Computed values

Li<sub>3</sub>Tc<sub>2</sub>O<sub>8</sub>F (space group Pnma)
functional: HSE06
theoretical minimum direct band gap: 4.62 eV

InAlO<sub>3</sub> (space group R-3)
functional: HSE06
theoretical minimum direct band gap: 4.61 eV
ρ: 6.03 g/cm^3

CsBa<sub>3</sub>HfTa<sub>2</sub>O<sub>9</sub>(BO<sub>3</sub>) (space group P4bm)
functional: HSE06
theoretical minimum direct band gap: 3.05 eV

KGeTaO<sub>5</sub> (space group P2<sub>1</sub>/c)
functional: HSE06
theoretical minimum direct band gap: 5.61 eV